Computed values

formula; space group; theory; energy relative to the Fddd structure [meV/atom]
Nb1 Sn2; I4/mcm; PET-MAD-S 1.6 (machine-learned potential); 53.66
Ge2 V1; I4/mmm; RPA@r²SCAN; 16.49